Computed values

Calculations on a surface Co atom (bonded to 9 Co, and to F of the adsorbate; 0.1 Å above the adsorbate-free surface's top heavy atom; one of 4 alike) beside reacted XeF2 (split into Xe (with no bond to the surface) and 2 × F (on Co)) on bare Co(0001) slab (1.19 nm⁻² coverage) with RPBE ΔSCF on r²SCAN+rVV10 geometries (remark: its lab check passed, but had no case like this; its calibration, in a metal, may not carry over; other products may be lower; about the mean of a spin-split line) yield a core-level Co 2p3/2 binding energy (from the Fermi level, calibrated to one measured line) of 778.11 eV. Calculations on a surface Co atom (bonded to 7 Si, and to C of the adsorbate; 0.7 Å below the adsorbate-free surface's top heavy atom) beside intact adsorbed CO2 on bare CoSi2(111), ending in a Si-Co-Si trilayer (coverage 0.91 per nm²) with PBEsol ΔSCF on r²SCAN+rVV10 geometries (remark: its lab check passed, but had no case like this; its calibration, in a metal, may not carry over) yield a core-level Co 2p3/2 binding energy (from the Fermi level, calibrated to one measured line) of 778.91 eV.